{"compound": "fluorine-functionalized amorphous HfO2 at a coverage of 6.7 F/nm²", "system": "HfCl4 adsorbed on a full inhibitor layer of aniline (bound by aniline → aniline*; 3.3 per nm²), less one molecule per cell,, lateral cell area: 1.19 nm²", "method": "transition-state theory on r2SCAN+rVV10", "remark": "not checked against measurements; it binds more strongly between the inhibitors; one patch of a glass that a learned potential made; the slab has a lower form; with estimated vibrations", "Arrhenius activation energy for molecular desorption (250 °C) [eV]": 1.31, "lg(A/s⁻¹) for desorption of the undissociated molecule, T = 250 °C": 17.9, "decadic logarithm of the molecular desorption rate constant in s⁻¹ at 150 °C": 2.3, "decadic logarithm of the molecular desorption rate constant in s⁻¹ at 250 °C": 5.3, "decadic logarithm of the molecular desorption rate constant in s⁻¹ at 350 °C": 7.3}
{"compound": "bare TiN(100) surface", "system": "reaction [C2H5S]* + MoCl5 → Cl* + [C2H5S]MoCl4* at a full inhibitor layer of diethyl sulfide (bound by Et2S → C2H5S* + C2H5*; 2.2 per nm²), 1.78 nm² supercell, gas pressure 10 Pa", "method": "transition-state theory on rev-vdW-DF2//r2SCAN+rVV10", "remark": "not checked against measurements; from a constrained structure, not a true saddle; no saddle was found; with estimated vibrations", "base-10 logarithm of the per-site forward rate in s⁻¹ at 400 °C, assuming no reverse reaction": 4.1}
{"compound": "α-cristobalite SiO2(101) with a surface Si-H density of 4.9 nm⁻²", "system": "reaction Si-H* + RuO4 → Si-(RuO4·H)*, lateral cell area: 1.63 nm²", "method": "optB88-vdW//r2SCAN+rVV10", "remark": "r2SCAN+rVV10 missed its lab check on barriers; a lower, reacted state exists", "reaction barrier from the adsorbed state [eV]": 0.44}
{"compound": "clean (110) facet of W", "system": "tetrakis(dimethylamido)molybdenum adsorbed on a full inhibitor layer of aniline (bound by aniline → C6H6N* + ½ H2; 2.7 per nm²), less one molecule per cell,, lateral cell area: 1.48 nm²", "method": "transition-state theory on r2SCAN+rVV10", "remark": "not checked against measurements; its electronic state is in doubt; with estimated vibrations", "Arrhenius activation energy for molecular desorption (250 °C) [eV]": 0.83, "lg(A/s⁻¹) for desorption of the undissociated molecule, T = 250 °C": 18.6, "decadic logarithm of the molecular desorption rate constant in s⁻¹ at 150 °C": 8.7, "decadic logarithm of the molecular desorption rate constant in s⁻¹ at 250 °C": 10.6, "decadic logarithm of the molecular desorption rate constant in s⁻¹ at 350 °C": 11.9}